Formula	Space group	System	Functional	Remark	Result
AlIr	Pm$\bar{3}$m	one Cl atom captured by the Ir monovacancy	RPBE on rescaled r2SCAN geometries	not checked against measurements; the real crystal is probably full of vacancies, unlike this ideal one; the small cell strains the interstitial, raising its energy	log₁₀ c$_{v}$ for 50% Cl trapping at 100 °C (c$_{v}$ in vacancies per host atom) -58.2; log₁₀ c$_{v}$ for 50% Cl trapping at 400 °C (c$_{v}$ in vacancies per host atom) -32.7; log₁₀ c$_{v}$ for 50% Cl trapping at 800 °C (c$_{v}$ in vacancies per host atom) -20.9
amorphous form of InGaZnO$_{4}$	-	O atom (neighbours Ga at 1.97 Å (which has 4 O), Ga at 1.99 Å (4 O), Ga at 2.02 Å (4 O), Zn at 2.20 Å (5 O); 2.43 Å from the defect) at an O vacancy (charge +2; the missing O was bonded to 1 Ga and 2 Zn; nearest metals Zn at 1.9 Å, Ga at 2.1 Å, Zn at 2.6 Å, Zn at 2.8 Å and Zn at 3.3 Å), broadened by 1 eV, energy scale aligned to the experimental peak of ZnO	LAK with a full core hole on r2SCAN geometries	not checked against measurements; a learned potential made the glass	absolute height of the 1st of 3 peaks in the oxygen K-edge absorption spectrum 1.49 Mb; maximum cross-section σ$_{max}$ of O K-edge absorption peak 2 of 3 0.64 Mb; O K-edge absorption cross section at the 3rd of 3 peaks 0.45 Mb
180° domain wall on the (10$\bar{1}$0) plane in wurtzite GaN	-	IDB* zigzag inversion domain boundary, -3% biaxial strain perpendicular to the c axis	HSE06 on r2SCAN+rVV10 geometries	not checked against measurements	DW energy 365.1 mJ/m²; domain-wall motion barrier per unit wall area 713.7 mJ/m²
bare cobalt(0001)	-	reaction SiMe2(NMe2)2 → C6H17N2Si* + H* (by C-H scission; SiMe2(NMe2)2 = bis(dimethylamino)dimethylsilane), 0.84 nm² of surface per supercell	RPBE//r2SCAN+rVV10	not checked against measurements	reaction energy with the products still adsorbed and the surface annealed, referenced to the separated reactants 1.26 eV
amorphous SiO2 with 4.1 OH per nm²	-	reaction O-[C5H13O2Si]* + MoF6 → O-MoF5* + [C5H13O2Si]F at a full inhibitor layer of trimethoxy(propyl)silane (bound by Si(nPr)(OMe)3 + H* → SiC5H13O2* + CH4O; 2.8 per nm²), 1.45 nm² cell	HSE06-D3(BJ)//r2SCAN+rVV10	not checked against measurements; one patch of a glass that a learned potential made; the slab has a lower form	energy of the adsorbed products relative to the separated reactants -0.04 eV; reaction energy from the separated reactants to the separated products 0.17 eV
an isolated pair of neutral O and S atoms	-	lowest electronic state found, the interaction energy over the bare nuclei's repulsion	scalar-relativistic r2SCAN	not checked against measurements	ratio of the interatomic potential to the unscreened nuclear Coulomb repulsion at 0.1 Å 0.521; ratio of the interatomic potential to the unscreened nuclear Coulomb repulsion at 0.125 Å 0.457; ratio of the interatomic potential to the unscreened nuclear Coulomb repulsion at 0.15 Å 0.406; ratio of the interatomic potential to the unscreened nuclear Coulomb repulsion at 0.2 Å 0.324; ratio of the interatomic potential to the unscreened nuclear Coulomb repulsion at 0.25 Å 0.258; ratio of the interatomic potential to the unscreened nuclear Coulomb repulsion at 0.3 Å 0.205
TaRu	P4/mmm	r2SCAN structure	LAK	the lattice has imaginary phonons at 295 K in one or more functionals	mean Fermi velocity v$_{F}$ 6.00 ×10⁵ m/s
C on Se's site in free-standing monolayer PdSe2 (pentagonal)	-	-	r2SCAN+rVV10	not checked against measurements	formation energy when neutral (from graphite and solid Se) 3.24 eV
NH$_{2}$ adlayer on the Mo(321) surface	-	slab area 1.11 × 10⁻¹⁴ cm² per cell	r2SCAN+rVV10//rev-vdW-DF2	-	average formation energy per adsorbate at a coverage of 12.6 nm⁻², relative to gas-phase NH$_{3}$ and H$_{2}$ -1.00 eV; average formation energy per adsorbate at a coverage of 16.2 nm⁻², relative to gas-phase NH$_{3}$ and H$_{2}$ -0.66 eV
pair of neutral Se and Pb atoms in vacuum	-	lowest state found, impact parameter b = 0, vs. E$_{cm}$	scalar-relativistic ωB97M-V	not checked against measurements	r$_{min}$(E = 300 eV) 0.953 angstrom; r$_{min}$(E = 1000 eV) 0.707 angstrom; r$_{min}$(E = 3000 eV) 0.516 angstrom
reaction Si(CH3)(N(C(CH3)(NCH3))(CH3))* → Me-amd* + SiCH3* on Ru(0001)	-	Me-amd: N,N'-dimethylacetamidinate	r2SCAN+rVV10//rev-vdW-DF2	the same calculation in rev-vdW-DF2 missed its lab check	activation energy (E$_{a}$) relative to the adsorbed reactant state 0.31 eV
ferroelectric orthorhombic hafnium dioxide	-	O vacancy, charge -1, spin 1/2, on the O site with 4 Hf at a mean 2.18 Å, about C1 symmetry, nucleus: O with 3 Hf at 2.02 to 2.17 Å, 5.5 Å from the atom with the most spin	r2SCAN on HSE06 geometries	the electron may be partly the host's own; in a test radical the isotropic part was over 25% off the all-electron value	¹⁷O isotropic hyperfine coupling constant -7.83 MHz; anisotropic ¹⁷O hyperfine coupling constant b (A∥ = a + 2b) -0.92 MHz
doubly H-occupied O vacancy in amorphous indium gallium zinc oxide (In:Ga:Zn = 3:1:2)	-	site average	DD-PBE0	a learned potential made the glass; not checked against measurements; in r2SCAN it would probably ionise first at some sites; a larger cell would probably lower r2SCAN's barrier at some sites	metal-to-oxygen transfer barrier for one of two metal-bound H (lowest single hop, giving M–H and OH, charge state 0) 1.17 eV
β-silicon nitride	-	interstitial H adjacent to a Ti atom occupying a Si lattice site, charge -1, Cs symmetry, local vibrational mode: the 3rd highest of 8	HSE06 at r2SCAN's lattice	-	ν$_{harm}$ 1370 cm-1
F dopant at the O site of amorphous In-Ga-O with cation ratio In:Ga = 2:1	-	replacing O that was bonded to In at 2.12, 2.15, 2.24 and 2.26 Å, Fermi energy at the conduction band edge, with respect to ½F$_{2}$ and ½O$_{2}$	HISS	a learned potential made the glass; not checked against measurements; one site in one model	formation energy of the defect in the +1 charge state -0.75 eV; formation energy of the defect in the -1 charge state 0.64 eV
the aqueous cleavage of the Si-O bond of Si(OH)2-O in the ring Si(OH)2O(SiH2O)3 (a cluster model of SiO2) by F⁻	-	3 further explicit waters, etchant at 1 mol/L, associative path	ωB97M-V/SMD//B3LYP-D4	this method missed its lab check	gas-phase electronic contribution to ΔG‡ at 25 °C -116.3 kJ/mol; implicit solvation term in ΔG‡ (25 °C) 89.7 kJ/mol; zero-point energy contribution to the Gibbs free energy of activation at 25 °C 17.5 kJ/mol; ΔH‡_thermal (25 °C, excl. ZPE) -6.9 kJ/mol; entropy term (-TΔS) of the free energy barrier at 25 °C 73.9 kJ/mol
amorphous 1:1:2 indium-gallium-zinc oxide	-	Ga atom (neighbours O at 1.84, 1.85, 1.85 and 1.89 Å; nearest metal Ga at 3.14 Å; 2.69 Å from the defect) at interstitial H (charge 0; as H on metal; nearest metals Zn at 1.7 Å, Zn at 2.3 Å, In at 2.7 Å, Ga at 2.7 Å and Zn at 3.0 Å)	HSE06 on r2SCAN geometries	a learned potential made the glass; this method's Ga and In couplings were 30 to 70% too small in two measured radicals; the isotropic part lacks core polarization; this form is never the stable one in HSE06	A$_{iso}$(⁶⁹Ga) -25.0 MHz; ⁶⁹Ga hyperfine tensor principal component with the smallest absolute value -24.5 MHz; intermediate-magnitude principal component of the gallium-69 hyperfine interaction -25.1 MHz; ⁶⁹Ga hyperfine tensor eigenvalue of greatest magnitude -25.3 MHz
fluorinated bixbyite In2O3(111), with 3.4 F per nm²	-	reaction In* + 3 F* + 3 H2(g) → In vacancy + InH3(g) + 3 HF(g) at a top In atom (originally bonded to 3 O and 3 F), 1.78 nm² cell	RPBE//r2SCAN+rVV10	r2SCAN+rVV10 missed its lab check on which materials etch	overall reaction energy per atom removed 5.03 eV
gas-phase dissociative electron attachment e⁻ + IrCp(thf) → Ir(thf) + Cp⁻	-	thf: tetrahydrofuran	B2GP-PLYP-D3(BJ)//ωB97X-D3(BJ)	not checked against measurements; includes a large, rough spin-orbit shift; a ground state's spin is unsure	thermodynamic threshold energy at 0 K 1.89 eV
hydrogenated amorphous silicon carbonitride (SiCN:H) with 21% H (modelled as Si46N32C26H28)	-	reaction Si-C + NH3 → Si-NH2 + H-C of one molecule with one Si-C bond, at one 1.9 Å bond picked as typical, with the attacked Si bonded to 2 N and 2 C, and the leaving C to 2 H and 2 Si at angles of 107°, 110° and 112° to the bond	r2SCAN on r2SCAN+rVV10 geometries	the same calculation in r2SCAN+rVV10 missed its lab check on reaction energies; the glass is a bond-switching model; this glass's gap and easiest reactions may be those of defects	ΔE$_{r}$ with respect to the isolated gas molecule and the empty glass host (exothermic if < 0) 0.68 eV
amorphous 2:1:1 indium-gallium-zinc oxide	-	In atom (bonded to 6 O at 2.09 to 2.58 Å), defect-free, melt-quenched sample 7	r²SCAN	such values missed their lab check, which had only other elements; a learned potential made the glass	¹¹⁵In quadrupolar coupling constant C_Q 140 MHz; electric field gradient asymmetry parameter 0.60
F-loss channel forming CF$_{2}$CF$_{2}$CN⁻ in DEA to gaseous C$_{2}$F$_{5}$CN	-	parent molecule: pentafluoropropionitrile	ωB97M-V//ωB97X-D3(BJ)	not checked against measurements	thermodynamic threshold energy at 0 K 2.97 eV
gas-phase ion-pair formation e⁻ + n-Si4H10 → SiH3SiH2SiH2SiH2⁺ (rearranged) + H⁻ + e⁻	-	parent molecule: tetrasilane	CCSD(T)//ωB97X-D3(BJ)	not checked against measurements	thermodynamic threshold energy at 0 K 9.50 eV
SiH2(NEt2)2 adsorbed on bare Si(100), with buckled dimers (p(2×2))	-	non-dissociative adsorption, θ = 0.42 nm⁻²	r2SCAN+rVV10	partly dissociated, with a bond stretched by over 18%; at best metastable, as a reacted form is lower in r2SCAN+rVV10	deformation energy of the substrate 1.04 eV; deformation energy of the adsorbate 4.97 eV; E$_{int}$ between the deformed adsorbate and surface -8.67 eV; nonlocal dispersion contribution to the adsorption energy -0.73 eV
unsupported (001) thin film of I41/amd anatase TiO$_{2}$ with a thickness of 6 metal-atom layers	-	2×2 slab model with a 57 Å² cross section, 3 NH$_{3}$ added to each of its two faces	r2SCAN+rVV10	not checked against measurements; sensitive to the arrangement of H	average M–O_3c bond length at the lower-vacuum-level surface 1.96 angstrom; average Bader charge of 3-fold cation-coordinated oxygen at the lower-vacuum-level surface -1.20 e; avg. bond length of OH bound to 1 cation (lower-E$_{vac}$ face) 1.95 angstrom; average net Bader charge of OH with 1 cation neighbor at the lower-vacuum-level surface -0.65 e
NaCl-type Al$_{0.75}$Sc$_{0.25}$N with Ga substituting 25% of the cations	-	0 GPa, Al$_{24}$Sc$_{12}$Ga$_{12}$N$_{48}$ quasirandom supercell, single configuration	r2SCAN+rVV10	-	CN_eff(N) 5.8; average bond distance of N to its bonded neighbors 2.096 angstrom
gaseous WOCl4(PMe3)	-	name: tetrachlorooxo(trimethylphosphine)tungsten	ωB97M-V//ωB97X-D3(BJ)	-	proportion of W 5d character in the extra electron's orbital in the optimised anion structure 68 %; proportion of Cl 3p character in the extra electron's orbital in the optimised anion structure 28 %; root-mean-square radius of the excess electron's orbital at the optimized anion geometry 1.8 angstrom
(111) face of bare gold	-	ordered monolayer of the phosphonic acid C12H27O3P (R-PO(OH)2 → RPO3* + H2, R = dodecyl), molecules packed at 3.43 per nm², 1 to a cell	optB88-vdW on rev-vdW-DF2 geometries	not checked against measurements; without the herringbone reconstruction	energy change per molecule on reaction of the gas with the uncoated surface (negative if energy is released) -0.12 eV
dissociative electron attachment to gas-phase PtOCl2 yielding PtCl2⁻ + O	-	-	CCSD(T)//ωB97X-D3(BJ)	not checked against measurements; a ground state's spin is unsure	thermodynamic threshold energy at 0 K -1.10 eV
hydroxylated monoclinic ZrO2(-111), with 4.5 bridging OH per nm², carrying the product of O-H* + Ru(EtCp)2 → O-Ru(EtCp)* + EtCpH	-	reaction Ru(EtCp)* + H2 → RuH* + EtCpH, 1.33 nm² of surface per supercell	r2SCAN+rVV10	the precursor's own reaction is doubtful	zero-point energy correction to the transition-state energy relative to the separated reactants 0.18 eV
orthorhombic Hf0.5Zr0.5O2 between TiN(111) electrodes with 5.6 more O per nm²	-	O atom (bonded to 3 Ti at 2.19 to 2.21 Å and 2 Zr at 2.32 to 2.39 Å; 3.0 Å from the defect's centre; 1.4 Å outside the electrode's outer plane that the polarization points away from) at C on O's site (1.4 Å outside the electrode's outer plane that the polarization points away from) in a stack	r2SCAN ΔSCF	atoms' shifts narrowly missed their lab check; one small model of the interface; the oxide has a head-to-head domain wall	E$_{B}$(O 1s, with defect) − E$_{B}$(O 1s, same atom without defect) -0.19 eV
B-doped wurtzite Al$_{0.75}$Sc$_{0.25}$N with B on 8.33% of cation sites	-	biaxially strained (+2%) (0001) film, single Al$_{32}$Sc$_{12}$B$_{4}$N$_{48}$ SQS, coherent polarization reversal through the layered hexagonal phase	r2SCAN+rVV10	this method missed its lab check; real films switch at far lower fields	intrinsic E$_{c}$ from the steepest slope of the path (forward) 15.6 MV/cm; intrinsic switching field from the maximum slope of the energy path, backward 18.0 MV/cm